Calculated properties

monoclinic Cd2Ta2O7 (cadmium pyrotantalate) (C2/m, #12)
functional: PBEsol
heat of formation: -2.2 eV atom⁻¹

KScRu2O6 (P4/mmm), at 6 GPa
functional: AM05
density of states within about 0.2 eV of the Fermi energy: 0.568 states/eV per atom

rhombohedral Hf2V2C3N (R-3m, #166)
functional: PBEsol
density of states within about 0.2 eV of the Fermi energy: 0.373 states/eV per atom
arithmetic mean of the Voigt and Reuss shear moduli: 179.5 GPa
Young's modulus (Voigt–Reuss–Hill average): 443.7 GPa
second-order elastic constant C11: 498.0 GPa
second-order elastic constant C12: 116.9 GPa
second-order elastic constant C13: 206.4 GPa

Ag2UF6 (P-62m)
functional: r2SCAN
remark: doubtful
m_h* (harmonic average over directions): 8.239 m_0
arithmetic mean of the Voigt and Reuss shear moduli: 14.05 GPa
Young's modulus (Voigt–Reuss–Hill average): 39.77 GPa
VRH Poisson's ratio: 0.415
longitudinal acoustic velocity (polycrystalline average): 3.572 km s⁻¹
transverse sound velocity v_t of the polycrystalline aggregate: 1.362 km s⁻¹

tetragonal scandium zirconium nitride (Sc4ZrN5) (I4/m, #87), (100) biaxial strain, ε = -1%
functional: r2SCAN
V/N: 11 Å3/atom

rhombohedral ZnSiCl6 (R-3, #148), with the lattice vectors of CdSiCl6
functional: GW (G₀W₀@r2SCAN)
calculated smallest direct gap: 4.292 eV

ScAl6BN8 (P3m1)
functional: DD-r2SCANH
calculated smallest direct gap: 5.080 eV

Pb2Cd3SnS6 (P3m1)
functional: PBEsol
remark: doubtful: the gap is so narrow that the bands may be inverted
conduction-band effective mass: 0.20 m_0

SrCu2O2 (I41/amd)
functional: HSE06
heat of formation: -1.5 eV atom⁻¹

monoclinic Ga4In4As6BiSb (Pm, #6)
functional: PET-OMAD-S (machine-learned potential)
V/N: 27 Å3/atom

hexagonal niobium diboride, +4.5% [11-20]/[0001] shear strain
functional: LAK
density of states within about 0.2 eV of the Fermi energy: 0.351 states/eV per atom
average Fermi velocity: 8.047 10⁵ m/s
energy difference ΔE with respect to the unstrained lattice: 12.86 meV atom⁻¹
τ: 9.370 GPa

monoclinic zirconium ruthenium silicide (ZrRuSi) (P21/m, #11)
functional: PBEsol
heat of formation: -0.9 eV atom⁻¹

orthorhombic Ti4Pd2Si3Ge (Amm2, #38)
functional: HSEsol
calculated energy band gap: 0.0 eV

orthorhombic molybdenum manganese aluminum boride (MoMn2AlB4) (Pmmm, #47)
functional: MACE-MPA-0 (machine-learned potential)
arithmetic mean of the Voigt and Reuss shear moduli: 143.8 GPa
Young's modulus (Voigt–Reuss–Hill average): 354.0 GPa
VRH Poisson's ratio: 0.231
longitudinal acoustic velocity (polycrystalline average): 8.065 km s⁻¹
transverse sound velocity v_t of the polycrystalline aggregate: 4.773 km s⁻¹
Debye temperature Θ_D from the average sound velocity: 754.6 K

orthorhombic nickel oxide (Ni3O4) (Cmmm, #65), (001) biaxial strain, ε = -1.5%
functional: r2SCAN
maximum distance from O to its first-shell neighbors: 2.040 Å
strain component in the direction normal to (001): 1.305 %

tetragonal zinc cobalt telluride (ZnCoTe2) (P-4m2, #115)
functional: PBEsol+DMFT
largest long-lived d-shell local moment in the paramagnetic state: 2.821 Bohr magnetons
largest instantaneous d-shell magnetic moment: 2.864 Bohr magnetons